First-principles data

* Si(100)-(2×1), with one H on each dimer atom, band of the twist of CH2 bonded to C and Si (mixed with the rock of CH3 bonded to C; the higher in wavenumber of 2 such; one mode per cell) at the reacting site after the step Si-H* + Si(nPr)Cl3 → Si-Si(nPr)Cl2* + HCl, 1.2 nm² cell: r2SCAN+rVV10 (remark: the product may have lower forms) participation of the named motion in the band 36 %